Computed values

1. the reaction Mo(N(CH3)2)4* → Mo(CH3NCH2)(N(CH3)2)3* + H* on Mo(110) precovered with 9.1 NH per nm², 1.75 nm² cell: optB88-vdW//rev-vdW-DF2 (remark: the same calculation in rev-vdW-DF2 missed its lab check on clean surfaces' barriers; the layer rearranges into a higher form than its reference, and a lower one may exist) barrier height from the adsorbed reactant to the transition state 0.56 eV, E_TS − E(gas-phase reactant) -0.72 eV, ΔE_TS relative to the clean surface (gas-phase reference for both) 2.81 eV
2. gaseous BMeEt, name: ethyl(methyl)boron: ωB97M-V//ωB97X-D3(BJ) cation energy change on optimisation from the neutral molecule's geometry -1.25 eV
3. a-SiO2 with a surface OH coverage of 4.1 per nm², reaction Ru(dmbd)(CO)3 → Ru(dmbd)(CO)2* + CO (Ru(dmbd)(CO)3 = tricarbonyl(2,3-dimethylbutadiene)ruthenium) at a full inhibitor layer of trimethoxy(propyl)silane (bound by Si(nPr)(OMe)3 + H* → SiC5H13O2* + CH4O; 2.8 per nm²), less one molecule per cell,, 1.45 nm² surface unit cell, gas-phase pressure of 10 Pa: transition-state theory on ωB97M-V//r²SCAN+rVV10 (remark: not checked against measurements; a spectator ligand has slipped on or left its metal; from a constrained structure, not a true saddle; one patch of a glass that a learned potential made; the products lie above the transition state; the separated products may be too high; the slab has a lower form; with estimated vibrations) base-10 logarithm of the per-site net rate in s⁻¹ at 150 °C, assuming no competing reactions -21.2, base-10 logarithm of the per-site net rate in s⁻¹ at 250 °C, assuming no competing reactions -17.3, base-10 logarithm of the per-site net rate in s⁻¹ at 350 °C, assuming no competing reactions -14.6
4. splitting of chemisorbed CHNH2 into adsorbed CHNH and a hydrogen adatom on Si-terminated NiSi2(111): rev-vdW-DF2 length of the breaking N-H bond in the transition state 1.49 Å, magnitude of the TS imaginary frequency with the slab atoms held fixed 1013 1/cm, q_ads(TS), net Bader charge -0.85 e, zero-point energy contribution to the forward activation barrier -0.20 eV
5. a-Al2O3 with a surface OH coverage of 7.2 per nm², reaction O-H* + MoCp2H2 → O-MoH2(C5H5)* + CpH (MoCp2H2 = bis(cyclopentadienyl)dihydridomolybdenum) at a full inhibitor layer of acetic acid (bound by AcOH + OH* → C2H3O2* + H2O; 5.4 per nm²), 1.11 nm² surface unit cell, gas-phase pressure of 10 Pa: transition-state theory on rev-vdW-DF2//r²SCAN+rVV10 (remark: not checked against measurements; one patch of a glass that a learned potential made; the reference layer relaxed to a lower form; the slab has a lower form; with estimated vibrations) base-10 logarithm of the per-site net rate in s⁻¹ at 150 °C, assuming no competing reactions -44.0, base-10 logarithm of the per-site net rate in s⁻¹ at 250 °C, assuming no competing reactions -35.8, base-10 logarithm of the per-site net rate in s⁻¹ at 350 °C, assuming no competing reactions -30.2
6. bare Pt(111), one impact of a neutral 14.3 eV Xe atom, incident at 45° from the normal, on a line that passes 1.71 Å from Pt at the top and 0.47 Å from Pt at the top, slab at 0 K, depths below the host's highest atom, negative above it: r²SCAN molecular dynamics (remark: one trajectory, not a mean) projectile depth at 90.2 fs -1.74 Å, projectile depth at 108.3 fs -1.65 Å, projectile depth at 116.3 fs -1.69 Å, projectile depth at 129.1 fs -1.88 Å, projectile depth at 168.3 fs -2.78 Å, projectile depth at 206.7 fs -3.71 Å
7. wurtzite aluminum nitride (P6_3mc), O–Hf defect pair (O_{N}–Hf_{Al}), energetically preferred configuration in each charge state: HSE06 (remark: not checked against measurements) defect level E(+1/0) − E_v, hydrostatic strain with ΔV/V₀ = -1.5% 4.263 eV, defect level E(+1/0) − E_v, hydrostatic strain with ΔV/V₀ = +1.5% 4.122 eV, thermodynamic transition level ε(+1/0) relative to the valence band maximum under -2% biaxial strain in the (001) plane 4.401 eV, thermodynamic transition level ε(+1/0) relative to the valence band maximum under +2% biaxial strain in the (001) plane 4.003 eV, ε(+1/0) − E_VBM for the lowest-energy orientation under [100] uniaxial stress at -1% strain 4.249 eV, ε(+1/0) − E_VBM for the lowest-energy orientation under [100] uniaxial stress at +1% strain 4.167 eV
8. wurtzite gallium(III) nitride, vacancy–Fe defect pair (V_{Ga}–Fe_{Ga}), charge -3, spin 5/2, about C1 symmetry, nucleus: Ga with 4 N at 1.92 to 1.96 Å, 3.2 Å from the atom with the most spin, the lower in isotropic coupling's size of 2 such: r²SCAN on HSE06 geometries (remark: the isotropic part lacks core polarization; in a test radical the isotropic part was over 25% off the all-electron value) A_iso(⁶⁹Ga) 7.68 MHz, anisotropic part (A∥ − a_iso)/2 of the ⁶⁹Ga hyperfine interaction 0.93 MHz
9. isolated neutral Li–Te atom pair, lowest of the calculated electronic states: scalar-relativistic r²SCAN highest occupied molecular orbital energy at a separation of 0.1 Å -2.22 eV, highest occupied molecular orbital energy at a separation of 0.125 Å -2.23 eV, highest occupied molecular orbital energy at a separation of 0.15 Å -2.01 eV, highest occupied molecular orbital energy at a separation of 0.2 Å -4.03 eV, highest occupied molecular orbital energy at a separation of 0.25 Å -5.21 eV, highest occupied molecular orbital energy at a separation of 0.3 Å -4.74 eV
10. MoP (P-6m2), free-standing 1.12 nm thick (10-10) film, 8 atomic layers, unlike faces with the top one P-terminated, with 9.7 F atoms/nm² adsorbed in an ordered layer on the top face: RPBE on rescaled r²SCAN geometries (remark: this method missed its lab check on elements' work functions) work function Φ averaged over both faces 4.92 eV
11. the reaction cyclo[CCCH2CHCHCCH2CH]* + O* → cyclo[CCCH2CHCHCCHCH]* + OH* on Rh(111): harmonic transition-state theory on RPBE//rev-vdW-DF2 log10(k_f/s⁻¹) at 200 °C, per site at unit coverages 1.3, log10(k_f/s⁻¹) at 300 °C, per site at unit coverages 3.4, log10(k_f/s⁻¹) at 400 °C, per site at unit coverages 4.9, log10 of the site-normalized backward rate constant in s⁻¹ at unit coverages, 300 °C 3.3
12. In-Ga-Zn oxide (amorphous, 3:2:1 metal atomic ratio), In atom (bonded to 6 O; to 5 O without the defect; 2.45 Å from the defect) at interstitial H (charge +1; as a hydroxyl; nearest metals In at 2.4 Å, In at 2.6 Å, Ga at 2.6 Å, Ga at 2.6 Å and Zn at 2.7 Å): r2SCAN (remark: not checked against measurements; a learned potential made the glass; without the cell's charged background, about 0.2 eV higher per unit of positive charge; with the core hole its sign may differ) initial-state ΔBE(In 1s) vs. the In mean in the defect-free film -0.02 eV, initial-state chemical shift of the In 1s XPS binding energy from the same atom's defect-free value 0.01 eV
13. Si adatom on the Rh/Si-terminated (101) surface of MnP-type RhSi, lowest-energy surface reconstruction found within the (1×1) cell: r²SCAN + transition-state theory with r²SCAN vibrations (remark: this method missed its lab check on pure metals' adatoms) log10[D_d (cm²/s)] along [010] at T = 300 °C -5.3, log10(δD_s / cm³ s⁻¹) at 100 °C along [010], stoichiometric crystal -28.0, log10(δD_s / cm³ s⁻¹) at 300 °C along [010], stoichiometric crystal -21.6, log10(δD_s / cm³ s⁻¹) at 400 °C along [010], stoichiometric crystal -19.8
14. HN(CH3)2 adsorbed on Al/Co-terminated CoAl(110): detailed balance with unit sticking on rev-vdW-DF2 (remark: this method missed its lab check on binding energies) lg(k_des/s⁻¹) at T = 200 °C 6.6, lg(k_des/s⁻¹) at T = 300 °C 8.4, lg(k_des/s⁻¹) at T = 400 °C 9.7
15. protolytic ligand substitution of Al(CH3)3(g) with HN(CH3)2(g) that produces Al(N(CH3)2)(CH3)2(g) and releases CH4(g): ωB97X-D3(BJ) d(Al-C) for the reacting bond of reactant 1 1.96 Å, MBO of the reacting Al–C bond in reactant 1 1.05, Al Hirshfeld charge (first reactant) 0.59 e, length of the reacting H–N bond in the second reactant 1.01 Å, Mayer bond index for the H-N bond that reacts in the second reactant 0.98
16. In-Ga-Zn oxide (amorphous, 3:1:2 metal atomic ratio), O atom (neighbours Ga at 1.78 Å (which has 3 O), Zn at 2.00 Å (4 O), In at 2.11 Å (5 O); 2.96 Å from the defect) at an O vacancy (charge +1; the missing O was bonded to 1 In, 1 Ga and 2 Zn; nearest metals Ga at 1.9 Å, Zn at 2.0 Å, Zn at 2.4 Å, In at 2.6 Å and In at 3.4 Å): r2SCAN (remark: a learned potential made the glass; this form is never the stable one in HSE06) integrated s spin density within the atom's PAW sphere 0.006 electrons, α minus β p-electron population in the atom's PAW sphere 0.079 electrons
17. (100)-oriented orthorhombic Hf0.5Zr0.5O2 on amorphous SiO2, Hf atom (bonded to 7 O at 2.06 to 2.46 Å; 2.0 Å from the defect's centre; 1.4 Å into the orthorhombic Hf0.5Zr0.5O2 from the interface) at an O vacancy (charge +2; 0.3 Å into the orthorhombic Hf0.5Zr0.5O2 from the interface) in a stack: HSE06 ΔSCF (remark: atoms' shifts narrowly missed their lab check; one small model of the interface; the alloy is an ordered stand-in; includes a wider rearrangement of the stack; atoms move off their sites; the defect has rebonded away from its first site; the frozen core made Hf's shifts 21% too large in test molecules) core-level Hf 4f binding-energy shift (relative to the mean line inside the orthorhombic Hf0.5Zr0.5O2 without the defect) 0.88 eV
18. tetragonal copper dialuminide(211) surface (I4/mcm), outer planes as cut: Cu/Cu/Al/Al at depths of 0.0/1.2/1.4/1.7 Å, axes: 6.0 × 6.0 × 4.9 Å: optB88-vdW//rev-vdW-DF2 (remark: not checked against measurements) surface energy γ (at mid-range chemical potentials) 1.55 J/m^2
19. the aqueous cleavage of the Si-O bond of Si(OH)F2-OSiH3 (a cluster model of SiO2) by acid hydrolysis with H3O⁺, 3 further explicit waters, etchant at 1 mol/L, associative path: ωB97M-V/SMD//B3LYP-D4 (remark: this method missed its lab check; probably too high, as the hydronium must stay beside the bond) ΔG‡ at 25 °C (maximum rise in G from the reactants or any prior minimum) 73.8 kJ/mol, log10 of the per-bond transition state theory rate in s⁻¹ at 25 °C in 1 M etchant -0.1, Eyring log(k_2/M⁻¹ s⁻¹) per bond at 25 °C and infinite dilution -0.1
20. bare monoclinic HfO2(-111), one impact of a neutral 15 eV Ar atom, incident along the normal, on a line that passes 0.80 Å from O 1.2 Å below the top and 1.59 Å from Hf 1.2 Å below the top, slab at 0 K, at the moment of the greatest force on the projectile: r2SCAN (remark: not checked against measurements; one trajectory, not a mean) potential energy U, with U = 0 for the slab at rest and the projectile infinitely far away 8.92 eV
21. addition reaction MoO2Br2 + H2 → MoH(O)(OH)Br2 in the gas phase: r²SCAN-D4//ωB97X-D3(BJ) (remark: not checked against measurements) enthalpy barrier at 298 K with respect to the free reactants on the singlet potential energy surface 167.8 kJ/mol
22. Si-O bond-breaking reaction between H2O and Si(CH3)3-OSi(CH3)3 in liquid water, 3 additional explicit water molecules, pure water, direct pathway without an adduct: LC-ωPBE-D3(BJ)/SMD//B3LYP-D4 (remark: this method missed its lab check) ΔG‡ at 25 °C (maximum rise in G from the reactants or any prior minimum) 164.0 kJ/mol, log10(k_Eyring/s⁻¹) per bond at 25 °C in pure water -15.9
23. the gas-phase dissociative ionization e⁻ + Ta(O)H2 → TaH2⁺ + O + 2 e⁻: r²SCAN-D4//ωB97X-D3(BJ) (remark: not checked against measurements) thermochemical reaction threshold ΔE(0 K) 16.08 eV
24. Cu native-oxide surrogate, Cu2O(100) with 5.6 bridging OH per square nanometer, reaction O-[C4H12NSi]* + MoCl5 → O-MoCl4* + [C4H12NSi]Cl at a full inhibitor layer of bis(dimethylamino)dimethylsilane (bound by SiMe2(NMe2)2 + H* → SiC4H12N* + C2H7N; 1.4 per nm²), 1.43 nm² surface unit cell, gas-phase pressure of 10 Pa: transition-state theory on r²SCAN+rVV10 (remark: not checked against measurements; with estimated vibrations) base-10 logarithm of the per-site net rate in s⁻¹ at 250 °C, assuming no competing reactions -6.4, base-10 logarithm of the per-site net rate in s⁻¹ at 400 °C, assuming no competing reactions -1.9, base-10 logarithm of the per-site net rate in s⁻¹ at 550 °C, assuming no competing reactions 0.9